First-principles data

compound; system; theory; remark; thermodynamic transition level ε(+1/0) relative to the valence band maximum at a hydrostatic volumetric strain of +1.5% [eV]; thermodynamic transition level +1/0 above the valence band edge for -2% biaxial strain on (001), in the most stable defect orientation [eV]; thermodynamic transition level +1/0 above the valence band edge for +2% biaxial strain on (001), in the most stable defect orientation [eV]; Fermi level above E_V at which the stable charge state changes between +1 and 0, for the lowest-energy defect orientation at -1% strain under uniaxial stress along [110] [eV]; Fermi level above E_V at which the stable charge state changes between +1 and 0, for the lowest-energy defect orientation at +1% strain under uniaxial stress along [110] [eV]
cuprite (Cu2O); sodium–hydrogen complex (Na_{Cu}–H_{i}), energetically preferred configuration in each charge state; HSE06; "the supercell may bias an open shell's anisotropy; not checked against measurements"; 0.954; 0.861; 0.876; 0.896; 0.933